DFT results

When Pb3CdRu4O14 in Pmna is calculated with r2SCAN, the shear modulus is 85 GPa and the Young's modulus is 215 GPa.